First-principles data

- Ge1 Ir1 P1 [Pmn2_1], at 600 K: DFT (r2SCAN) lattice heat conductivity 13 W m⁻¹ K⁻¹, isotope-pure lattice thermal conductivity (LTC) 13 W m⁻¹ K⁻¹, κL at 100 nm grain size 8.2 W m⁻¹ K⁻¹, lattice contribution to the thermal diffusivity 5.1 mm²/s, isochoric heat capacity per unit volume 2.52 MJ/(m³ K), Cv-weighted anharmonic phonon linewidth as % of frequency 1.1
- CeScS3 [Pnma], at 300 K: DFT (r2SCAN) lattice heat conductivity 2.3 W m⁻¹ K⁻¹, isotope-pure lattice thermal conductivity (LTC) 2.3 W m⁻¹ K⁻¹, κL at 100 nm grain size 1.7 W m⁻¹ K⁻¹, lattice contribution to the thermal diffusivity 1.3 mm²/s, isochoric heat capacity per unit volume 1.69 MJ/(m³ K), Cv-weighted anharmonic phonon linewidth as % of frequency 2.1